clean Ru(0001) vs. amorphous SiO2 with 4.1 OH/nm², initial uptake of MoCl5 after the inhibitor butanal (100 Pa; a layer with a one-molecule gap in each cell wherever it stays), precursor at 10 Pa | transition-state theory on r²SCAN+rVV10 (no better than guessing on published processes) (remark: this method missed its lab check on sticking probabilities; first steps on ideal surfaces, not a film's selectivity; one patch of a glass that a learned potential made; the slab has a lower form; this approach missed its lab check on selectivity; uptake on Ru(0001) may be too high; uptake on SiO2 may be too low) | log10 of the ratio of the uptake rate on Ru(0001) to that on SiO2 at 250 °C 1.0 | log10 of the ratio of the uptake rate on Ru(0001) to that on SiO2 at 400 °C 1.8 | log10 of the ratio of the uptake rate on Ru(0001) to that on SiO2 at 550 °C 2.2